First-principles data

[r²SCAN molecular dynamics] initially bare TiN(100), then modified (N replaced by O: 8.4 per nm²), recoil ejection of Ti from the surface, kick along the outward normal to the Ti atom, which has 2 Ti-N and 3 Ti-O bonds to the surface and lies 0.36 Å below the highest atom, 0.71 nm² cell at 0 K, one trajectory after a recoil of 6.922 eV: rise of the Ti (at 10.02 fs) = 0.52 Å, rise of the Ti (at 21.41 fs) = 1.05 Å, rise of the Ti (at 34.43 fs) = 1.58 Å, rise of the Ti (at 47.39 fs) = 2.02 Å, rise of the Ti (at 67.04 fs) = 2.57 Å, rise of the Ti (at 86.69 fs) = 3.01 Å